DFT results

At the HSE level, defect complex of an oxygen vacancy and an added nitrogen atom near the a-HfO2/a-Al2O3 heterointerface (a-Al2O3 side of interface 1, d = 0.1 Å) (remark: one site in one model; a nearby site is lower; a lower state of another sort isn't counted; not checked against measurements) shows a dissociation energy for release of a free N atom, defect charge q = +1 in both initial and final states of 5.24 eV.

At the r²SCAN level, substitutional Mo on a Si site at the C54 TiSi2(001)/Si-terminated 3C-SiC(111) coincidence interface (Si-site substitution at 3.3 Å from the interface plane, 0.59 nm² of interface per solute atom, supercell of 3:7 surface unit cells, rotated 10.7°, strain on SiC 1.6% and 1%, cell setting with a shortest and c longest) (remark: not checked against measurements; an idealized interface, with no sites tried inside the SiC) shows a segregation energy relative to a substitutional site in bulk TiSi2 (negative = favorable segregation) of -1.11 eV.

According to PBEsol on HSE06 geometries, Li on Mg's site in MgO (space group Fm-3m) (charge +1, spin 1, about Cs symmetry) (remark: HSE06, which gave the structure, may spread the hole too far) has a N↑ − N↓ summed over all Li atoms of 0.00 electrons, a N↑ − N↓ summed over all Mg atoms of -0.04 electrons and a N↑ − N↓ summed over all O atoms of 2.04 electrons.

At the LAK on r²SCAN geometries level, an In atom (bonded to 6 O; 3.45 Å from the defect) at interstitial H (charge -1; as a hydroxyl; nearest metals Zn at 2.6 Å, In at 2.6 Å, In at 2.7 Å, In at 2.8 Å and In at 2.8 Å) in non-crystalline In-Zn oxide of metal composition In:Zn = 5:1 (remark: such values missed their lab check, which had only other elements; a learned potential made the glass; it may ionize in a larger cell; metals trap two of the electrons, and in HSE06 such forms are almost never as stable as charge +1; includes a lasting rearrangement of the glass; the sign means little, as η is near 1) shows a C_Q(¹¹⁵In) of 142 MHz.

According to HISS, V_Ga close to the coherent Al0.5Ga0.5N/GaN(0001) heterointerface, Al0.5Ga0.5N strained to GaN (in Al0.5Ga0.5N, 3.5 Å from interface 2 (GaN (000-1), N face, against Al0.5Ga0.5N), 4 N neighbours) (remark: one site in one model; the defect moves or rebonds away from this site; the same calculation in HSE06 missed its lab check) has an effective correlation energy U (negative for negative-U behavior), charge state +3 of 0.88 eV.

At the GGA-PBEsol level, a single Mo adatom on a 1-ML pseudomorphic Ru overlayer on W(110) (remark: the clean slab's structure differs between functionals; the added element's arrangement is assumed) shows a d(ad–Ru), shortest, most stable site of 2.35 Å, a h_ad at the global-minimum site (zero at the clean surface's outermost atom) of 1.25 Å, an atoms-in-molecules (AIM) charge at the lowest-energy site of 0.42 e and an abs(m_s) of the adatom from Hirshfeld partitioning, lowest-energy adsorption site of 0.00 μ_B.

At the PBEsol on r²SCAN geometries level, Pt on Mo's site in Mo2C (space group Pbcn) (rich limits set by the pure elements or spontaneous vacancies, ignoring other compounds) (remark: not checked against measurements) shows a defect formation energy of dissolved Pt, Mo-rich chemical potentials, bulk Pt reference of 1.62 eV and a defect formation energy of dissolved Pt, C-rich chemical potentials, bulk Pt reference of 1.32 eV.

At the r²SCAN level, a vacant O site adjacent to C incorporated on the Si sublattice in α-quartz silicon dioxide (net spin moment: 1 μB for charge -1, 0 μB for charge -2) (remark: it has rearranged away from the named sites; one charge would lose its carrier to a band; such barriers missed their lab check, and real ones can be far lower) shows a classical barrier for electron capture at charge state -1 (configuration-coordinate diagram) of 0.37 eV and a non-radiative electron-capture barrier by Marcus theory, starting from charge state -1 of 0.35 eV.

At the HSE level, interstitial C near the interface of SiO2 on the polar faces of 4H-SiC (model 3) (1.9 Å into the 4H-SiC from interface 1, the Si face, (0001), of 4H-SiC against SiO2, bonded to 1 C + 2 Si at charge +2, bonded to 4 Si at charge -2) (remark: one site in one model; the defect moves or rebonds away from this site; its depth differs with its charge) shows a net magnetic moment (spin only) in charge state -2 of 0.00 μ_B, a C–Si bond length, the shortest bond of the C atom, in charge state -2 of 1.843 Å and an IAO charge on the carbon atom (q = -2) of -1.06 e.

At the r²SCAN+rVV10 level, a P atom (in C4H10O3P; bonded to 3 O and C) of reacted BuPO3H2 (split into C4H10O3P (on Ti) and H (on Ti)) on pristine TiN (100) facet (coverage 0.56 × 10¹⁴ cm⁻²) (remark: other products may be lower) shows a minimum P–O bond length of 1.53 Å, a maximum P–O bond length of 1.57 Å, a d(P–C) of 1.80 Å and a height relative to the topmost heavy atom of the surface before adsorption of 2.8 Å.

At the harmonic transition-state theory on r²SCAN+rVV10//rev-vdW-DF2 level, adsorbed AlH(CH3)2 → adsorbed Al(CH3)2 + adsorbed H on Al/Sc-terminated Al3Sc(111) bearing 2.5 Me-amd ligands per nm² (2.03 nm² cell, Me-amd: N,N'-dimethylacetamidinate) (remark: the same calculation in rev-vdW-DF2 missed its lab check on clean surfaces' barriers) shows a decadic logarithm of the forward rate coefficient in s⁻¹ at 200 °C of 12.9, a decadic logarithm of the forward rate coefficient in s⁻¹ at 300 °C of 12.9, a decadic logarithm of the forward rate coefficient in s⁻¹ at 400 °C of 12.9, a log10 of the reverse rate constant in s⁻¹ at 300 °C, per site at unit coverages of 9.9 and a log10 of the reactive sticking coefficient at 300 °C, neglecting site blocking by the layer of 0.0.

At the HSE level, Zr incorporated on the Al sublattice adjacent to Ga incorporated on the Al sublattice in wurtzite aluminum nitride (charge 0, spin 1/2, about Cs symmetry, nucleus: Al with 4 N at 1.85 to 1.90 Å, 3.25 Å from the atom with the most spin, mean of 2 alike) (remark: the isotropic part lacks core polarization) shows an aluminum-27 A-tensor principal value closest to zero of 4.04 MHz, an aluminum-27 A-tensor principal value ranked second by magnitude of 5.05 MHz and a largest-magnitude principal value of the ²⁷Al hyperfine tensor of 6.63 MHz.

At the r²SCAN with HSE06 band edges level, interstitial Ni in cubic InAl3P4 (space group P-43m) (ordered phase of the alloy, optimal growth conditions for incorporation, Ni chemical potential -0.47 eV relative to its elemental reference) (remark: a lower state may be missing; the defect may not keep this charge in a larger cell; an unsure finite-size correction; not checked against measurements) shows a defect formation energy at the valence band maximum (q = +3) of 1.05 eV.

At the LC-ωPBE-D3(BJ)/SMD//B3LYP-D4 level, the aqueous cleavage of the Si-O bond of Si(OH)2-O in the ring Si(OH)2O(SiH2O)4 (a cluster model of SiO2) by HF with HCl (reactants plus 3 explicit H2O, preformed etchant complex conc. 1 M, associative mechanism) (remark: this method missed its lab check) shows a free energy of the pre-reaction complex with respect to the isolated reactants at 25 °C of 16.2 kJ mol⁻¹, a G(TS1) − G(separated reactants) for Si–F bond formation with H transfer at 25 °C of 59.9 kJ mol⁻¹, a free-energy difference at 25 °C (first intermediate, an adduct, minus separated reactants) of 44.4 kJ mol⁻¹, a ΔG of the second intermediate vs. separated reactants (adduct, 25 °C) of 36.1 kJ mol⁻¹, a G_rel of the 3rd TS (Si-O bond-breaking step, T = 25 °C, zero at isolated reactants) of 42.8 kJ mol⁻¹ and a Gibbs free energy of the product complex relative to the separated reactants at 25 °C of 7.4 kJ mol⁻¹.

According to r²SCAN, Ar at a vacancy trap on the Ni sublattice of cubic trinickel silicide (Ni3Si) (space group Pm-3m) (11 Ni and 1 Si neighbouring Ar, after migration of one Si from its own sublattice to that of Ni) (remark: not checked against measurements; the lowest interstitial has a host atom off its site, which may take a high barrier to reach; in the undisturbed crystal it would dissolve less, bind to vacancies more strongly and perhaps move faster; the small cell strains the interstitial, raising its energy) has an E_b of interstitial Ar to the vacancy (no ZPE, E_b > 0 for attraction) of 4.67 eV and a binding energy E_b between the vacancy and the Ar interstitial (zero-point vibrations included, positive if binding is favourable) of 4.67 eV.

According to r²SCAN, an ordered alloy with Se on 1 of 16 Ge sites in Ge (space group Fd-3m) (neutral Ge15Se cell of symmetry F-43m, in tension along [111], other stresses relaxed) has an energy relative to the unstrained structure at 15% tensile strain of 120.6 meV/atom, an energy relative to the unstrained structure at 16.2% tensile strain of 138.2 meV/atom, an energy relative to the unstrained structure at 17.5% tensile strain of 156.1 meV/atom, an energy relative to the unstrained structure at 20% tensile strain of 191.8 meV/atom and an energy relative to the unstrained structure at 22.5% tensile strain of 225.0 meV/atom.

At the transition-state theory on r²SCAN+rVV10 with PBEsol's prefactor level, a single Co adatom on Ta(110) with Cr in a quarter of its top layer (remark: not checked against measurements; functionals disagree on its spin; the added element's arrangement is assumed; the prefactor is assumed, and may be tenfold off) shows an exchange frequency per pathway with a surface atom at 25 °C of 4.1e-06 s⁻¹, an exchange frequency per pathway with a surface atom at 100 °C of 0.016 s⁻¹, an exchange frequency per pathway with a surface atom at 250 °C of 190 s⁻¹ and an exchange frequency per pathway with a surface atom at 400 °C of 34000 s⁻¹.

At the PBEsol on rescaled r²SCAN geometries level, a free-standing 0.85 nm thick (11-20) film of Al3Ir (space group P63/mmc) (4 atomic layers) (remark: this method missed its lab check on elements' work functions) shows a work function of 4.63 eV.

According to r²SCAN, heavily doped Si (Fd-3m) with Ti substituting for 1.56% of the host atoms (7.7×10²⁰ cm⁻³) (neutral dopants in a periodic supercell, undoped r2SCAN lattice parameters, without SOC) (remark: not checked against measurements) has a shift with doping of the lowest-lying state of the split conduction band minimum (CBM) of -0.120 eV, a fraction of conduction-band-edge spectral weight in the lowest of the split levels of 60 %, an energy of the second-lowest split conduction-band-edge level in the doped crystal relative to the undoped edge of 0.178 eV, an unfolding weight of the second CBM sublevel in order of increasing energy of 16 %, a doping-induced shift of the third-lowest sublevel of the split conduction band edge of 0.339 eV and a spectral weight of the third-lowest level into which the conduction band edge splits of 12 %.

At the HSE06 on r²SCAN+rVV10 geometries level, an Si_Hf + V_O complex at the (100)-plane 180° domain wall in Pca2₁ orthorhombic Hf0.5Zr0.5O2 (tetragonal pattern switched across the wall, aligned polar layers, cations layer-ordered with planes alternating along c, charge state 0, defect positions (0, 0, 0) and (0.25, -0.25, 0.25) relative to the non-polar parent cell, O site of coordination 3, one defect per 51 Å² of wall, oxygen moving across the cation plane as the wall steps) (remark: not checked against measurements) shows a domain-wall motion barrier without the defect, for the same wall area of 0.106 eV.

According to LC-ωPBE-D3(BJ)/SMD//B3LYP-D4, the aqueous oxidation of the Si-Si bond of Si(SiH3)F2-SiH3 (a cluster model of silicon) by HO2⁻ (1 further explicit water, etchant at 1 mol/L, multistep oxidation) (remark: this method missed its lab check; with so few waters the separated reactants lie too high, so the etchant seems too reactive) has a Gibbs energy of the fourth transition state relative to the separated reactants (2 Si-O bonds form, Si-Si breaks, O-O breaks and H transfer, 25 °C) of -11.4 kJ/mol and a Gibbs free energy of the product complex relative to the separated reactants at 25 °C of -600.4 kJ mol⁻¹.

According to r²SCAN, an O atom (of a hydroxyl; neighbours Ga at 1.98 Å (which has 3 O), Ga at 2.14 Å (5 O), In at 2.26 Å (5 O); H at 0.973 Å; 0.97 Å from the defect) at interstitial H (charge -1; as a hydroxyl; nearest metals Ga at 2.4 Å, Ga at 2.7 Å, Ga at 2.7 Å, Zn at 2.7 Å and Zn at 2.7 Å) in a-In–Ga–Zn–O with cation ratio In:Ga:Zn = 1:3:2 (remark: not checked against measurements; a learned potential made the glass; metals trap two of the electrons, and in HSE06 such forms are almost never as stable as charge +1; includes a lasting rearrangement of the glass; without the cell's charged background, about 0.2 eV higher per unit of positive charge; with the core hole its sign may differ) has an initial-state O 1s core-level binding energy shift relative to the O average in the defect-free film of 1.13 eV and an initial-state O 1s core-level shift (CLS) from the same atom's binding energy in the pristine structure of 1.67 eV.

According to HSE06 ΔSCF, an added Cl atom (bonded to 2 Si at 2.13 to 2.19 Å with an angle of 102°; 1.9 Å into the amorphous SiO2 from the interface) at an N vacancy with added Cl (charge 0; 1.9 Å into the amorphous SiO2 from the interface) in a stack of SiO2/Si3N4 (remark: atoms' shifts narrowly missed their lab check; one small model of the interface; atoms move off their sites) has a Cl 2p3/2 BE vs. amorphous Si3N4 VBM (calibrated to one measured line) of 200.07 eV.

According to HSE06 on r²SCAN geometries, an In atom (bonded to 6 O; 2.36 Å from the defect) at an O vacancy (charge +2; the missing O was bonded to 3 In; nearest metals In at 1.8 Å, In at 2.4 Å, In at 2.5 Å, In at 3.2 Å and In at 3.3 Å) in a-In–Ga–Zn–O with cation ratio In:Ga:Zn = 10:1:1 (remark: such values missed their lab check, which had only other elements; a learned potential made the glass) has a C_Q(¹¹⁵In) of -268 MHz.

According to RPBE ΔSCF on r²SCAN+rVV10 geometries, a C atom (in C3H8N; bonded to 2 H, N and C) of reacted Ti(NEtMe)4 (split into C9H24N3Ti (on Si and Ti) and C3H8N (on Ti)) on clean C54-TiSi2(001) (coverage 0.64 × 10¹⁴ cm⁻²) (remark: its lab check passed, but had no case like this; the thin slab distorts; the surface is metastable, as it has a lower form; other products may be lower) has a BE(C 1s) relative to the Fermi edge with single-line experimental calibration of 285.47 eV.

According to harmonic transition-state theory on r²SCAN+rVV10//rev-vdW-DF2, the reaction Ir(cyclo[C(CHCH3)CHCHCHCH])(cod)* → Ir(cod)* + cyclo[C(CHCH3)CHCHCHCH]* on Al/Ir-terminated IrAl(110) (cod: 1,5-cyclooctadiene) (remark: the same calculation in rev-vdW-DF2 missed its lab check on barriers; an adsorbate's ring lies on the surface, and has nearly left its metal) has a decadic logarithm of the forward rate coefficient in s⁻¹ at 200 °C of 12.7, a decadic logarithm of the forward rate coefficient in s⁻¹ at 300 °C of 12.9 and a decadic logarithm of the forward rate coefficient in s⁻¹ at 400 °C of 13.0.

At the r²SCAN level, P at the coincidence interface of Cu(111) with Ta-terminated rock-salt TaN(111) (most stable site, one solute atom per 0.72 nm², matched at 13:9 surface cells, rotated by 13.9°, TaN strained by -2.3% and -2.3%) (remark: an idealized interface, with no sites tried inside the TaN; the partner has distorted) shows a d_min(P-Cu) at the P solute of 2.25 Å, a d_min(P-Ta) at the P solute of 2.41 Å, a Bader charge of the P solute of -0.69 e and a Voronoi volume of the P solute of 10.6 Å3.

According to optB88-vdW//rev-vdW-DF2, the elementary step *SiHI3 → *SiI3 + *H on tetragonal-phase MoSi2(110) with mixed Mo/Si termination (remark: the same calculation in rev-vdW-DF2 missed its lab check; it probably has a faster way to split) has a reaction barrier measured from the adsorbed reactant of 0.60 eV and a transition-state energy referenced to the vapor-phase reactant of -2.47 eV.

According to r²SCAN+rVV10//rev-vdW-DF2, H transfer to the surface, AlH3(N(CH3)3)* → AlH2(N(CH3)3)* + H*, on Al/Ru-terminated RuAl(110) (remark: the same calculation in rev-vdW-DF2 missed its lab check; it probably has a faster way to split; the slab's lower magnetic state isn't used) has a reaction barrier measured from the adsorbed reactant of 0.07 eV and a transition-state energy referenced to the vapor-phase reactant of -4.06 eV.

According to r²SCAN ΔSCF on r²SCAN+rVV10 geometries, a C atom (bonded to 2 H, C and S) of intact adsorbed EtSH on surface-hydroxylated m-HfO2(001) (7.6 OH_br/nm²) (coverage 0.95 × 10¹⁴ cm⁻²) (remark: not checked against measurements) has a carbon 1s core-level binding energy shift relative to C with 2 H, C and S neighbours in gaseous EtSH of -0.65 eV, an initial-state part of the C 1s shift (relative to C bonded to 2 H, C and S in gaseous EtSH) of 0.65 eV and a final-state (screening) part of the C 1s shift (relative to C bonded to 2 H, C and S in gaseous EtSH) of -1.30 eV.

At the transition-state theory on PBEsol with r²SCAN+rVV10's prefactor level, a single adatom of In at a step of type A (square microfacet) on Ir(111) (remark: the same calculation in r2SCAN+rVV10 missed its lab check on barriers; only a scale, as the barrier is under 3 kT) shows a hop frequency per pathway for crossing the descending step at 25 °C of 4.2e+11 s⁻¹, a hop frequency per pathway for crossing the descending step at 100 °C of 5e+11 s⁻¹, a hop frequency per pathway for crossing the descending step at 250 °C of 6e+11 s⁻¹ and a hop frequency per pathway for crossing the descending step at 400 °C of 6.7e+11 s⁻¹.

At the r²SCAN level, Mn-substituted SiGe (F-43m, 1.56% Mn occupancy on the Ge site, 3.7×10²⁰ cm⁻³) (ordered alloy, periodically repeated neutral dopants, lattice constants fixed at the undoped r2SCAN values, no SOC) (remark: not checked against measurements; its carriers are neither clearly free nor bound; the valence band edge is ill-defined) shows an average energy of the majority-spin Mn d-derived valence-band level, referenced to the valence band maximum of -0.050 eV, a bottom of the majority-spin Mn d level in the valence band (above the valence band edge) of -0.060 eV, a highest energy of the majority-spin Mn d-derived level in the valence band, above the VBM of -0.04 eV, a filling of the majority-spin Mn d level in the valence band of 95 % and a share on Mn of the majority-spin Mn d level in the valence band of 30 %.